First-principles data

We ran r2SCAN on Y<sub>4</sub>C<sub>7</sub> in P2<sub>1</sub>/c, No. 14 and found that its vibrational Helmholtz free energy at 50 K is 84 meV atom⁻¹, its vibrational Helmholtz free energy at 100 K is 82 meV atom⁻¹, its vibrational Helmholtz free energy at 200 K is 73 meV atom⁻¹, its vibrational Helmholtz free energy at 298 K is 57 meV atom⁻¹, its vibrational Helmholtz free energy at 600 K is -27 meV atom⁻¹ and its vibrational Helmholtz free energy at 1000 K is -190 meV atom⁻¹.